Calculated properties

formula	system	theory	center-to-ligand Y-C separation [angstrom]	center-to-ligand Y-Cl separation [angstrom]	smallest C–Y–Cl bond angle [deg]	largest carbon–yttrium–chlorine bond angle [deg]	∠Cl–Y–Cl [deg]
gaseous Y(iPr)Cl2	name: dichloro(isopropyl)yttrium	ωB97X-D3(BJ)	2.263	2.462	116	117	121